Relaxed structures from a DFT study of interstitial Na in Ga7AlAs8 (F-43m)

They can include metastable forms and reference structures, such as a clean host or a free molecule. Learned potentials proposed many of the starting structures, and made any amorphous part.

A periodic cell (Al4As32Ga28Na, charge +1), relaxed in r2SCAN with forces of up to 0.12 eV/Å left:
65
Lattice="0 11.3396 0 -11.3396 0 0 0 0 11.3396" pbc="T T T"
Ga -11.33 0.018 0.021
Ga -8.527 2.811 0.02
Ga -5.653 5.68 0.023
Al -0.014 5.655 0.007
Ga -2.859 8.482 0.019
Al -5.681 11.331 0
As -7.08 1.422 1.413
As -1.425 1.418 1.416
As -4.252 4.246 1.416
As -9.923 4.254 1.416
As -7.09 7.09 1.417
As -1.415 7.087 1.417
As -9.922 9.918 1.415
As -4.249 9.931 1.411
Ga -8.524 0.032 2.807
Ga -11.324 2.812 2.813
Ga -5.673 2.839 2.834
Ga -8.498 5.662 2.827
Ga -2.86 5.688 2.813
Ga -5.639 8.489 2.808
Ga -0.009 8.513 2.828
Ga -2.834 11.338 2.834
As -4.256 1.416 4.245
As -1.49 4.182 4.185
As -7.088 4.252 4.247
As -9.924 7.086 4.232
As -1.42 9.924 4.247
As -7.01 10.002 4.167
As -9.932 1.409 4.26
As -4.262 7.078 4.261
Ga -8.392 8.622 5.547
Ga -0.109 5.566 5.561
Ga -5.648 0.022 5.686
Ga -8.5 2.829 5.654
Ga -2.859 2.811 5.687
Al -5.673 5.655 5.668
Ga -2.842 8.511 5.654
Al -0.013 11.336 5.667
As -7.092 1.42 7.086
As -1.415 1.418 7.086
As -9.922 4.23 7.087
As -4.252 4.253 7.087
Na -9.908 7.074 7.089
As -7.068 7.093 7.082
As -1.441 7.087 7.086
As -9.918 9.939 7.083
As -4.251 9.92 7.087
Ga -8.498 0.004 8.51
Ga -2.859 0.027 8.491
Ga -5.644 2.81 8.491
Ga -0.009 2.83 8.511
Ga -2.84 5.661 8.511
Ga -5.666 8.512 8.51
Ga -8.395 5.567 8.611
Ga -0.104 8.613 8.604
As -9.927 1.412 9.919
As -4.262 1.408 9.935
As -1.421 4.25 9.921
As -9.933 7.079 9.945
As -4.26 7.082 9.921
As -7.089 9.921 9.919
As -7.023 4.177 9.99
As -1.491 9.985 9.988
Ga -2.836 2.834 11.332
Ga -8.5 8.509 11.335

A periodic cell (Al4As32Ga28Na, charge +1), relaxed in r2SCAN with forces of up to 0.10 eV/Å left:
65
Lattice="0 11.3396 0 -11.3396 0 0 0 0 11.3396" pbc="T T T"
As -7.169 1.361 1.34
As -1.347 7.187 1.321
As -1.425 1.43 1.404
As -9.927 4.264 1.408
As -4.254 4.264 1.385
As -7.094 7.098 1.405
As -9.922 9.934 1.398
As -4.259 9.933 1.409
Ga -5.775 2.733 2.71
Ga -2.716 5.801 2.704
Ga -2.831 0.002 2.814
Ga -11.332 2.833 2.814
Ga -8.512 5.685 2.817
Ga -11.318 8.539 2.838
Ga -5.678 8.514 2.817
Ga -8.533 11.331 2.846
As -4.26 1.398 4.242
As -7.101 4.259 4.238
Na -4.233 4.253 4.217
As -1.399 4.262 4.234
As -9.931 7.09 4.243
As -4.271 7.093 4.246
As -7.09 9.929 4.24
As -1.429 9.927 4.239
As -9.937 1.422 4.251
Ga -8.538 8.539 5.644
Al -11.338 11.323 5.65
Ga -5.688 0.003 5.669
Ga -8.512 2.837 5.659
Ga -0.003 5.685 5.668
Ga -2.841 8.51 5.657
Ga -2.734 2.74 5.758
Al -5.796 5.781 5.766
As -7.097 1.427 7.078
As -1.364 1.362 7.145
As -9.924 4.261 7.072
As -4.263 4.265 7.08
As -1.425 7.099 7.074
As -7.169 7.168 7.145
As -9.932 9.936 7.08
As -4.26 9.927 7.071
Ga -8.513 0.012 8.492
Ga -5.678 2.837 8.493
Ga -11.326 2.86 8.512
Ga -8.535 5.668 8.517
Ga -2.837 5.684 8.491
Ga -5.666 8.535 8.514
Ga -0.004 8.511 8.489
Ga -2.866 11.332 8.514
As -9.935 1.421 9.913
As -4.271 1.422 9.918
As -7.09 4.26 9.906
As -1.428 4.263 9.906
As -9.938 7.098 9.917
As -4.262 7.089 9.909
As -7.102 9.933 9.908
As -1.416 9.937 9.903
Ga -0.011 0.012 11.333
Ga -2.835 2.836 11.314
Ga -8.535 2.861 11.303
Al -11.332 5.66 11.31
Ga -5.686 5.685 11.323
Ga -8.509 8.51 11.323
Ga -2.862 8.545 11.296
Al -5.673 11.324 11.315

A periodic cell (Al4As32Ga28Na, charge +1), relaxed in r2SCAN with forces of up to 0.12 eV/Å left:
65
Lattice="0 11.3396 0 -11.3396 0 0 0 0 11.3396" pbc="T T T"
Al -5.662 0.03 0.031
Ga -0.015 0.009 0.021
Ga -2.86 2.841 0.026
Ga -8.496 2.874 0.019
Ga -5.673 5.693 0.011
Al -0.001 5.707 0.03
Ga -8.53 8.513 0.025
Ga -2.84 8.528 0.011
As -7.09 1.443 1.428
As -1.42 1.441 1.428
As -9.927 4.28 1.426
As -4.25 4.283 1.426
As -7.085 7.122 1.42
As -1.426 7.109 1.425
As -9.927 9.947 1.436
As -4.259 9.943 1.422
Ga -8.501 0.024 2.843
Ga -2.86 0.032 2.819
Ga -5.65 2.849 2.819
Ga -0.008 2.868 2.839
Ga -8.522 5.726 2.813
Ga -2.838 5.699 2.848
Ga -5.667 8.531 2.846
Ga -0.001 8.509 2.826
As -7.021 4.353 4.184
As -1.485 9.888 4.202
As -9.938 1.435 4.253
As -4.254 1.442 4.26
As -1.421 4.279 4.26
As -9.927 7.114 4.262
As -4.26 7.108 4.264
As -7.087 9.947 4.258
Ga -8.389 2.974 5.558
Al -0.111 11.257 5.587
Ga -5.66 0.014 5.667
Ga -2.841 2.868 5.67
Al -5.656 5.713 5.694
Ga -0.017 5.708 5.671
Ga -8.5 8.528 5.669
Ga -2.86 8.51 5.688
As -7.054 1.444 7.097
As -1.436 1.441 7.098
Na -9.889 1.48 7.092
As -9.923 4.313 7.092
As -4.252 4.28 7.094
As -7.092 7.113 7.095
As -1.422 7.118 7.1
As -9.926 9.934 7.096
As -4.256 9.945 7.098
Ga -2.844 0.02 8.522
Ga -5.654 2.871 8.524
Ga -8.499 5.711 8.527
Ga -2.857 5.716 8.503
Ga -5.656 8.51 8.503
Ga -0.008 8.529 8.525
Ga -0.102 2.964 8.617
Ga -8.404 11.269 8.618
As -4.261 1.434 9.938
As -7.085 4.28 9.932
As -9.935 7.107 9.938
As -4.258 7.11 9.936
As -1.427 9.944 9.935
As -9.93 1.442 9.968
As -1.485 4.331 9.991
As -7.036 9.884 9.991

A periodic cell (Al4As32Ga28Na, charge +1), relaxed in r2SCAN with forces of up to 0.16 eV/Å left:
65
Lattice="0 11.3396 0 -11.3396 0 0 0 0 11.3396" pbc="T T T"
Ga -0.018 -0.001 0.014
Ga -8.515 2.83 0.012
Ga -2.849 2.83 0.005
Ga -5.681 5.661 0.013
Ga -2.843 8.502 0.009
Al -5.627 0.049 0.071
Al -0.083 5.594 0.082
Ga -8.518 8.504 0.075
As -7.101 1.427 1.436
As -1.431 1.419 1.426
As -9.925 4.235 1.439
As -4.259 4.25 1.424
As -7.088 7.075 1.439
As -1.435 7.093 1.433
As -9.942 9.935 1.442
As -4.248 9.913 1.434
Ga -8.516 0.01 2.843
Ga -5.674 2.833 2.841
Ga -0.012 2.829 2.846
Ga -8.516 5.663 2.842
Ga -2.849 5.675 2.841
Ga -5.671 8.502 2.841
Ga -0.01 8.501 2.841
Ga -2.842 11.336 2.841
As -7.102 4.237 4.244
As -9.948 7.067 4.249
As -7.082 9.936 4.241
As -1.435 9.912 4.246
As -9.934 1.419 4.259
As -4.257 1.415 4.256
As -1.433 4.251 4.253
As -4.263 7.085 4.258
Al -0.069 0.044 5.627
Al -5.628 5.599 5.625
Ga -8.504 8.496 5.599
Ga -5.672 0.004 5.669
Ga -8.515 2.833 5.668
Ga -2.843 2.833 5.673
Ga -0.021 5.66 5.674
Ga -2.844 8.5 5.665
As -7.035 7.009 7.034
As -9.986 9.979 7.032
As -7.082 1.433 7.078
As -1.438 1.425 7.097
As -9.948 4.231 7.081
As -4.247 4.238 7.101
As -1.443 7.076 7.085
As -4.244 9.934 7.077
Ga -2.849 0.011 8.511
Ga -8.508 0.077 8.511
Ga -5.674 2.836 8.513
Ga -0.016 2.826 8.512
Ga -8.54 5.597 8.523
Ga -2.843 5.662 8.514
Na -8.498 8.493 8.51
Ga -5.598 8.5 8.506
Ga -0.077 8.506 8.512
As -9.948 1.425 9.946
As -4.263 1.42 9.93
As -7.092 4.238 9.938
As -1.438 4.235 9.922
As -4.25 7.067 9.945
As -1.446 9.935 9.938
As -10.027 7.018 10.018
As -7.025 9.984 9.988

A periodic cell (Al8As64Ga56Na, charge +1), relaxed in r2SCAN:
129
Lattice="-11.3396 0 11.3396 0 11.3396 11.3396 -11.3396 11.3396 0" pbc="T T T"
As -1.418 1.417 1.416
As -4.251 4.25 1.417
As -7.087 7.088 1.424
As -9.92 9.921 1.425
Ga -5.674 2.838 2.837
Ga -8.505 5.668 2.84
Ga -11.342 8.504 2.84
Ga -14.171 11.335 2.836
As -4.251 1.418 4.249
As -1.482 4.187 4.185
As -7.083 4.254 4.251
As -9.921 7.089 4.253
As -4.261 7.089 4.253
As -12.756 9.927 4.251
As -7.088 9.921 4.252
As -9.921 12.749 4.253
Ga -0.105 5.565 5.563
Ga -8.505 2.842 5.665
Ga -11.338 5.671 5.669
Al -5.673 5.67 5.668
Ga -14.167 8.505 5.666
Ga -8.505 8.505 5.672
Al -11.339 11.336 5.669
Ga -16.987 11.361 5.689
Ga -14.195 14.154 5.691
As -7.088 1.426 7.086
As -9.921 4.256 7.086
As -4.26 4.255 7.087
As -12.754 7.089 7.086
As -7.085 7.086 7.083
As -1.444 7.088 7.085
As -15.583 9.922 7.087
As -9.923 9.924 7.084
As -4.259 9.921 7.085
As -7.087 12.749 7.085
As -12.755 12.75 7.086
As -9.92 15.562 7.086
Ga -11.341 2.842 8.502
Ga -14.167 5.668 8.502
Ga -8.505 5.676 8.502
Ga -16.998 8.517 8.515
Ga -11.335 8.506 8.502
Ga -5.679 8.505 8.503
Ga -14.173 11.343 8.511
Ga -8.504 11.331 8.503
Ga -19.832 11.351 8.514
Ga -17.008 14.176 8.509
Ga -11.353 14.163 8.515
Ga -14.185 16.997 8.514
Ga -0.105 8.611 8.607
Ga -8.395 16.901 8.612
As -9.921 1.426 9.919
As -12.756 4.253 9.923
As -7.089 4.255 9.918
As -15.583 7.089 9.92
As -9.925 7.087 9.922
As -4.259 7.087 9.92
As -18.42 9.929 9.926
As -12.755 9.921 9.919
As -7.083 9.927 9.925
As -9.923 12.75 9.92
As -15.593 12.758 9.922
As -4.252 12.756 9.925
As -12.76 15.591 9.927
As -9.92 18.428 9.948
As -1.483 9.989 9.986
As -7.018 15.524 9.988
Ga -14.17 2.838 11.334
Al -11.339 5.671 11.333
Ga -5.67 5.664 11.336
Ga -19.831 8.517 11.349
Ga -14.173 8.513 11.34
Ga -8.504 8.505 11.329
Al -17.005 11.345 11.342
Ga -11.345 11.339 11.338
Al -5.67 11.339 11.337
Ga -19.837 14.177 11.338
Ga -14.178 14.172 11.341
Al -11.347 17.001 11.347
Ga -16.986 5.691 11.361
Ga -22.657 11.361 11.359
Ga -8.525 14.153 11.363
Ga -14.195 19.824 11.361
As -9.921 4.255 12.747
As -12.754 7.088 12.747
As -7.087 7.087 12.748
As -9.922 9.921 12.749
As -15.593 9.926 12.754
As -4.252 9.927 12.754
As -18.425 12.758 12.754
As -12.754 12.759 12.756
As -7.082 12.756 12.754
As -15.591 15.595 12.757
As -9.923 15.596 12.76
As -12.753 18.424 12.759
Ga -14.194 5.694 14.152
Ga -17.007 8.513 14.173
Ga -11.353 8.517 14.161
Ga -19.836 11.343 14.174
Ga -14.178 11.344 14.168
Ga -8.524 11.364 14.152
Ga -22.655 14.153 14.151
Ga -17.007 14.172 14.169
Ga -11.341 14.177 14.174
Ga -19.832 16.997 14.16
Ga -14.172 17.008 14.174
Ga -16.984 19.824 14.151
As -7.02 9.988 15.524
As -9.922 7.087 15.562
As -12.759 9.93 15.588
As -15.591 12.759 15.592
As -9.925 12.763 15.594
As -18.42 15.592 15.588
As -12.755 15.594 15.592
As -15.587 18.425 15.594
Ga -8.399 8.611 16.901
Ga -14.185 8.517 16.994
Ga -17.009 11.339 17.001
Al -11.347 11.349 17
Ga -19.831 14.162 16.994
Ga -14.172 14.177 17.005
Al -16.998 17.001 17
As -9.92 9.949 18.426
As -12.753 12.762 18.422
As -15.586 15.595 18.424
Na -21.254 18.422 18.429
As -18.398 18.428 18.426
Ga -14.195 11.364 19.822
Ga -16.983 14.152 19.822

A periodic cell (Al4As32Ga28Na, charge +1), relaxed in r2SCAN:
65
Lattice="0 11.3396 0 -11.3396 0 0 0 0 11.3396" pbc="T T T"
Ga -11.327 0.004 0.008
Ga -8.497 2.846 0.008
Al -11.333 5.67 0.018
Ga -5.659 5.674 0.007
Ga -2.818 8.506 0.01
Al -5.662 -0.001 0.085
Ga -2.758 2.907 0.054
Ga -8.557 8.447 0.063
As -7.088 1.439 1.436
As -1.394 1.423 1.429
As -9.907 4.261 1.425
As -4.241 4.272 1.431
As -7.068 7.084 1.433
As -1.402 7.095 1.425
As -9.918 9.936 1.435
As -4.224 9.915 1.438
Ga -8.495 0.012 2.842
Ga -2.817 0.009 2.835
Ga -11.323 2.844 2.837
Ga -5.658 2.849 2.833
Ga -8.498 5.681 2.839
Ga -2.819 5.683 2.839
Ga -11.324 8.507 2.84
Ga -5.652 8.507 2.841
As -4.223 1.441 4.241
As -7.064 4.279 4.238
As -7.085 9.917 4.244
As -1.387 9.942 4.239
As -9.931 1.412 4.251
As -1.4 4.263 4.25
As -9.912 7.093 4.261
As -4.254 7.073 4.253
Ga -5.648 0.009 5.596
Ga -8.558 2.911 5.596
Ga -2.754 8.448 5.596
Al -11.329 0.001 5.681
Ga -2.812 2.851 5.667
Ga -11.327 5.676 5.672
Al -5.663 5.673 5.682
Ga -8.494 8.508 5.675
As -7.143 1.502 7.012
As -4.161 9.861 7.02
As -1.39 1.441 7.079
As -9.917 4.273 7.096
As -4.222 4.274 7.077
As -7.084 7.086 7.087
As -1.391 7.088 7.094
As -9.918 9.919 7.085
Ga -8.554 0.015 8.506
Na -5.659 0.014 8.48
Ga -2.751 0.015 8.512
Ga -11.324 2.848 8.506
Ga -5.654 2.913 8.506
Ga -8.497 5.685 8.512
Ga -2.819 5.687 8.507
Ga -11.322 8.509 8.511
Ga -5.653 8.453 8.511
As -9.926 1.434 9.94
As -7.088 4.272 9.936
As -1.39 4.278 9.912
As -9.932 7.074 9.93
As -4.232 7.081 9.941
As -1.393 9.916 9.938
As -4.189 1.478 10.007
As -7.141 9.866 10.002

A periodic cell (Al4As32Ga28Na, charge +1), relaxed in HSE06:
65
Lattice="0 11.3396 0 -11.3396 0 0 0 0 11.3396" pbc="T T T"
Ga -11.332 0.017 0.02
Ga -8.524 2.813 0.018
Ga -5.651 5.678 0.021
Al -0.015 5.656 0.008
Ga -8.499 8.511 0
Ga -2.856 8.487 0.017
Al -5.677 11.332 0.001
As -7.082 1.418 1.412
As -1.423 1.419 1.415
As -4.252 4.247 1.417
As -9.925 4.253 1.415
As -7.09 7.086 1.414
As -1.419 7.085 1.415
As -9.922 9.921 1.414
As -4.251 9.927 1.413
Ga -8.52 0.026 2.811
Ga -11.326 2.813 2.815
Ga -5.673 2.837 2.834
Ga -8.497 5.66 2.826
Ga -2.858 5.684 2.816
Ga -5.646 8.489 2.81
Ga -0.012 8.515 2.824
Ga -2.833 11.338 2.833
As -4.251 1.419 4.245
As -1.481 4.189 4.191
As -9.925 7.088 4.226
As -7.018 9.992 4.179
As -9.93 1.409 4.257
As -7.087 4.252 4.251
As -4.262 7.081 4.257
As -1.419 9.923 4.25
Ga -0.105 5.569 5.564
Ga -8.397 8.616 5.554
Ga -5.648 0.022 5.681
Al -0.015 0.001 5.664
Ga -8.499 2.825 5.655
Ga -2.855 2.815 5.685
Al -5.67 5.657 5.665
Ga -2.845 8.511 5.654
As -7.088 1.418 7.084
As -1.418 1.414 7.086
As -9.924 4.227 7.086
As -4.257 4.253 7.086
Na -9.912 7.08 7.087
As -7.065 7.089 7.084
As -1.443 7.087 7.086
As -9.922 9.945 7.082
As -4.253 9.922 7.084
Ga -8.497 0.007 8.51
Ga -2.859 0.022 8.494
Ga -5.648 2.812 8.494
Ga -0.012 2.828 8.512
Ga -2.842 5.658 8.511
Ga -5.663 8.514 8.511
Ga -8.4 5.566 8.608
Ga -0.101 8.608 8.604
As -9.927 1.414 9.921
As -4.261 1.408 9.931
As -1.42 4.25 9.923
As -9.93 7.079 9.949
As -4.255 7.083 9.92
As -7.087 9.924 9.921
As -7.028 4.187 9.985
As -1.481 9.979 9.982
Ga -2.838 2.833 11.333

A periodic cell (Al4As32Ga28Na, net moment 1 μB), relaxed in HSE06:
65
Lattice="0 11.3396 0 -11.3396 0 0 0 0 11.3396" pbc="T T T"
Ga -11.331 0.017 0.022
Ga -8.525 2.811 0.02
Ga -5.653 5.679 0.023
Al -0.012 5.658 0.007
Ga -8.505 8.506 0
Ga -2.859 8.485 0.02
Al -5.679 11.332 0.002
As -7.082 1.419 1.414
As -1.422 1.421 1.412
As -4.249 4.249 1.412
As -9.922 4.255 1.415
As -7.089 7.09 1.412
As -1.414 7.088 1.415
As -9.921 9.92 1.412
As -4.251 9.928 1.413
Ga -8.528 0.023 2.814
Ga -11.327 2.808 2.815
Ga -5.673 2.836 2.834
Ga -8.5 5.661 2.829
Ga -2.862 5.683 2.816
Ga -5.647 8.482 2.814
Ga -0.01 8.51 2.83
Ga -2.835 11.337 2.834
As -4.253 1.418 4.242
As -1.486 4.184 4.177
As -7.086 4.252 4.248
As -9.921 7.089 4.23
As -1.419 9.924 4.248
As -7.006 10.004 4.165
As -9.931 1.411 4.259
As -4.259 7.079 4.259
Ga -8.392 8.619 5.55
Ga -0.112 5.559 5.565
Ga -5.651 0.019 5.688
Ga -8.503 2.825 5.658
Ga -2.859 2.811 5.685
Al -5.673 5.656 5.669
Ga -2.846 8.508 5.658
Al -0.014 11.336 5.668
As -7.09 1.421 7.084
As -1.415 1.419 7.085
As -9.918 4.235 7.081
As -4.251 4.255 7.086
Na -9.915 7.085 7.088
As -7.069 7.09 7.082
As -1.435 7.092 7.08
As -9.92 9.941 7.083
As -4.249 9.921 7.085
Ga -8.5 0.002 8.511
Ga -2.862 0.022 8.494
Ga -5.648 2.806 8.493
Ga -0.008 2.831 8.509
Ga -2.839 5.663 8.51
Ga -5.668 8.51 8.51
Ga -8.402 5.556 8.616
Ga -0.113 8.607 8.613
As -9.924 1.417 9.917
As -4.259 1.411 9.933
As -1.418 4.253 9.919
As -9.929 7.081 9.941
As -4.254 7.086 9.917
As -7.087 9.922 9.921
As -7.014 4.181 9.987
As -1.488 9.994 9.986
Ga -2.838 2.833 11.334

A periodic cell (Al4As32Ga28Na, charge +1), relaxed in DD-RSH-CAM with forces of up to 0.11 eV/Å left:
65
Lattice="0 11.3396 0 -11.3396 0 0 0 0 11.3396" pbc="T T T"
Ga -11.33 0.018 0.021
Ga -8.527 2.811 0.021
Ga -5.653 5.68 0.023
Al -0.014 5.656 0.007
Ga -2.859 8.482 0.02
Al -5.68 11.331 0
As -7.075 1.416 1.408
As -1.424 1.418 1.416
As -4.252 4.246 1.415
As -9.93 4.258 1.412
As -7.09 7.09 1.416
As -1.411 7.08 1.412
As -9.922 9.919 1.415
As -4.255 9.935 1.406
Ga -8.524 0.031 2.808
Ga -11.324 2.811 2.814
Ga -5.674 2.839 2.834
Ga -8.498 5.661 2.827
Ga -2.861 5.687 2.814
Ga -5.639 8.488 2.809
Ga -0.01 8.513 2.828
Ga -2.833 11.337 2.834
As -4.254 1.417 4.243
As -1.49 4.183 4.185
As -9.923 7.087 4.23
As -7.009 10.002 4.167
As -9.936 1.406 4.263
As -7.083 4.257 4.254
As -4.265 7.075 4.265
As -1.415 9.928 4.254
Ga -8.392 8.622 5.548
Ga -0.108 5.566 5.561
Ga -5.648 0.023 5.686
Ga -8.5 2.828 5.654
Ga -2.859 2.811 5.687
Al -5.673 5.656 5.668
Ga -2.843 8.51 5.655
Al -0.013 11.336 5.667
As -7.091 1.419 7.085
As -1.411 1.411 7.081
As -9.922 4.23 7.086
As -4.258 4.258 7.082
Na -9.908 7.074 7.089
As -7.063 7.087 7.077
As -1.44 7.087 7.085
As -9.924 9.944 7.078
As -4.251 9.92 7.086
Ga -8.498 0.003 8.509
Ga -2.86 0.027 8.492
Ga -5.644 2.809 8.491
Ga -0.011 2.831 8.511
Ga -2.84 5.66 8.511
Ga -5.667 8.512 8.51
Ga -8.395 5.567 8.611
Ga -0.104 8.613 8.605
As -9.926 1.413 9.918
As -4.265 1.405 9.939
As -1.416 4.255 9.927
As -9.936 7.075 9.948
As -4.258 7.083 9.919
As -7.084 9.926 9.925
As -7.022 4.177 9.99
As -1.49 9.985 9.988
Ga -2.837 2.833 11.332
Ga -8.501 8.508 11.336

A periodic cell (Al4As32Ga28Na, net moment 1 μB), relaxed in DD-RSH-CAM:
65
Lattice="0 11.3396 0 -11.3396 0 0 0 0 11.3396" pbc="T T T"
Ga -11.331 0.017 0.022
Ga -8.525 2.811 0.021
Ga -5.653 5.679 0.023
Al -0.012 5.659 0.006
Ga -8.505 8.505 0.001
Ga -2.859 8.485 0.021
Al -5.679 11.332 0.002
As -7.077 1.413 1.41
As -1.421 1.421 1.412
As -4.249 4.25 1.412
As -9.929 4.26 1.41
As -7.089 7.09 1.412
As -1.41 7.082 1.411
As -9.921 9.921 1.412
As -4.258 9.933 1.408
Ga -8.529 0.023 2.815
Ga -11.328 2.807 2.816
Ga -5.674 2.837 2.834
Ga -8.499 5.66 2.829
Ga -2.863 5.683 2.817
Ga -5.647 8.482 2.815
Ga -0.011 8.511 2.83
Ga -2.835 11.336 2.834
As -4.251 1.419 4.241
As -1.486 4.185 4.177
As -9.92 7.09 4.228
As -7.006 10.004 4.165
As -9.935 1.407 4.262
As -7.082 4.256 4.254
As -4.263 7.075 4.263
As -1.415 9.929 4.255
Ga -0.112 5.559 5.565
Ga -8.392 8.619 5.55
Ga -5.651 0.019 5.687
Ga -8.504 2.824 5.659
Ga -2.859 2.812 5.686
Al -5.673 5.656 5.669
Ga -2.847 8.507 5.659
Al -0.014 11.337 5.668
As -7.089 1.421 7.083
As -1.411 1.413 7.08
As -9.918 4.235 7.08
As -4.257 4.26 7.081
Na -9.915 7.085 7.088
As -7.064 7.084 7.078
As -1.435 7.092 7.079
As -9.926 9.946 7.078
As -4.249 9.922 7.084
Ga -8.5 0.001 8.511
Ga -2.863 0.022 8.495
Ga -5.648 2.806 8.494
Ga -0.009 2.831 8.509
Ga -2.839 5.662 8.509
Ga -5.669 8.51 8.51
Ga -8.403 5.556 8.617
Ga -0.113 8.606 8.613
As -9.923 1.418 9.915
As -4.263 1.407 9.936
As -1.413 4.257 9.925
As -9.932 7.078 9.944
As -4.253 7.087 9.916
As -7.082 9.927 9.927
As -7.014 4.181 9.987
As -1.487 9.995 9.986
Ga -2.839 2.832 11.335
